Within RPBE//r²SCAN+rVV10, the reaction 1/2 N2(g) → N(surface) on initially bare Cu(110), after adsorbing 11.2 N per nm² (0.72 nm² cell) (remark: r2SCAN+rVV10 missed its lab check; a rebuilt layer, which a real surface needn't reach) is found to have a mean reaction energy (from zero up to this coverage) of 1.27 eV and a mean reaction energy (from 8.4 per nm² up to this coverage) of 1.83 eV.
Brittle cleavage parallel to the (001) crystallographic plane of gallia (C2/m, No. 12) (β-gallia-type structure, axes b < c < a, β = 104°, cut between atomic planes 0.71 Å apart, with O outermost on both sides) was studied in HSE06 on r²SCAN geometries (remark: not checked against measurements; may depend on the slab's thickness), where its relaxed work of separation (both faces together, in the 1×1 cell) equals 2.38 J/m².
An O atom (bonded to 3 In and 1 Zn; 3.65 Å from the defect) at an O vacancy holding one H (charge -1; as H on metal; the missing O was bonded to 4 In; nearest metals In at 1.9 Å, In at 2.1 Å, In at 2.3 Å, In at 2.6 Å and Zn at 3.1 Å) in amorphous In-Zn mixed oxide with a molar In-to-Zn ratio of 1:1 was studied in r2SCAN (remark: such values missed their lab check; a learned potential made the glass; it may ionize in a larger cell; metals trap two of the electrons, and in HSE06 such forms are almost never as stable as charge +1), where its quadrupole coupling C_Q of ¹⁷O equals 3.43 MHz and its field-gradient asymmetry η equals 0.01.
Within RPBE, AlN (P63mc) (wurtzite structure, in tension along [2-1-10], other stresses relaxed) (remark: not checked against measurements) is found to have an engineering tensile strain at the peak stress of 18.4 %.